Computed values

Task: estimate the LAK on r2SCAN geometries result for an H atom (neighbours Zn at 1.72 Å (which has 3 O), Zn at 1.73 Å (3 O); nearest O at 2.54 and 2.77 Å) at an O vacancy holding one H (charge 0; as H on metal; the missing O was bonded to 1 In, 1 Ga and 2 Zn; nearest metals Ga at 1.8 Å, Zn at 1.9 Å, Zn at 2.2 Å, In at 2.4 Å and Zn at 3.4 Å) in a-InGaZnO<sub>4</sub> obtained at a quenching rate of 270 K ps⁻¹ (remark: a learned potential made the glass; it may ionize in a larger cell; this form is never the stable one in HSE06).
Answer: s-like net spin within the atom's PAW radius 0.026 electrons